First-principles data

formula	space group	system	functional	adsorption energy of whole N2 in RPBE [eV]
Al1 Rh2 Y2	C2/c	(11-1)-oriented surface	RPBE	-0.82
P1 Tc1 Zr1	P-62m	(11-21)-oriented surface	RPBE	-0.48
Ir1 Ni1 Tb2	Pmc21	(011)-oriented surface	RPBE	-0.58
LaRhSi	P213	(110) surface	RPBE	-0.44